According to r2SCAN meta-GGA, trigonal ordered Mg0.5Hg0.5S in P3m1 (300 K) has a median heat-carrier speed in the least thermally conductive direction of 1.9 km/s and a median relaxation time of heat-carrying phonons along the lowest-κ direction of 58 ps.
At the r²SCAN+rVV10 level, orthorhombic UP2S7 in Fddd (600 K) shows a median heat-carrier speed in the least thermally conductive direction of 1.1 km/s and a median relaxation time of heat-carrying phonons along the lowest-κ direction of 11 ps.
At the r2SCAN meta-GGA level, CaB6O10 in P21/c (at 300 K) shows a median heat-carrier speed in the least thermally conductive direction of 1.5 km/s and a median relaxation time of heat-carrying phonons along the lowest-κ direction of 4.1 ps.
At the r²SCAN+rVV10 level, Pd2GeO6 in C2/m (at 600 K) shows a median heat-carrier speed in the least thermally conductive direction of 1.5 km/s and a median relaxation time of heat-carrying phonons along the lowest-κ direction of 19 ps.
According to r²SCAN+rVV10, Al4(P2S6)3 in C2 (at 300 K) has a median heat-carrier speed in the least thermally conductive direction of 2.2 km/s and a median relaxation time of heat-carrying phonons along the lowest-κ direction of 32 ps.
According to r2SCAN meta-GGA, monoclinic BaPd(SeO3)2 in C2/c (300 K) has a median v_g of heat-carrying phonons along the κ_max direction of 1.6 km/s and a median relaxation time of heat-carrying phonons along the highest-κ direction of 2.3 ps.
At the r²SCAN+rVV10 level, orthorhombic RbCuThS3 in Cmcm (300 K) shows a median v_g of heat-carrying phonons along the κ_max direction of 1.5 km/s and a median relaxation time of heat-carrying phonons along the highest-κ direction of 9.6 ps.
At the r2SCAN meta-GGA level, monoclinic CuV(PO4)2 in P2_1/m (600 K) shows a median v_g of heat-carrying phonons along the κ_max direction of 2.7 km/s and a median relaxation time of heat-carrying phonons along the highest-κ direction of 7.7 ps.
At the r²SCAN+U level, layered lithium cobalt oxide in R-3m (600 K) shows a median v_g of heat-carrying phonons along the κ_max direction of 4.3 km/s and a median relaxation time of heat-carrying phonons along the highest-κ direction of 1.9 ps.
At the r²SCAN+rVV10 level, trigonal Pb2CdI6 in P-31m (300 K) shows a median v_g of heat-carrying phonons along the κ_max direction of 0.95 km/s and a median relaxation time of heat-carrying phonons along the highest-κ direction of 11 ps.
According to r2SCAN meta-GGA, RbSnIO6 in P6322 (at 600 K) has a median v_g of heat-carrying phonons along the κ_max direction of 2.2 km/s and a median relaxation time of heat-carrying phonons along the highest-κ direction of 4.0 ps.
According to r²SCAN+rVV10, rhombohedral AlSiTe in R-3m (300 K) has a median v_g of heat-carrying phonons along the κ_max direction of 2.1 km/s and a median relaxation time of heat-carrying phonons along the highest-κ direction of 51 ps.
At the r²SCAN+rVV10 level, hexagonal CrMoS4 in P-6m2 (300 K) shows a median heat-carrier speed in the least thermally conductive direction of 1.8 km/s and a median relaxation time of heat-carrying phonons along the lowest-κ direction of 82 ps.
At the r²SCAN+U level, 2H-silver cobalt oxide (600 K) shows a median v_g of heat-carrying phonons along the κ_max direction of 3.7 km/s and a median relaxation time of heat-carrying phonons along the highest-κ direction of 6.9 ps.
According to r2SCAN meta-GGA, trigonal Sr2Zn2O2TeSe in P3m1 (300 K) has a median v_g of heat-carrying phonons along the κ_max direction of 1.4 km/s and a median relaxation time of heat-carrying phonons along the highest-κ direction of 9.0 ps.
At the r²SCAN+rVV10 level, trigonal NiGa2Se4 in P-3m1 (300 K) shows a median heat-carrier speed in the least thermally conductive direction of 1.3 km/s and a median relaxation time of heat-carrying phonons along the lowest-κ direction of 150 ps.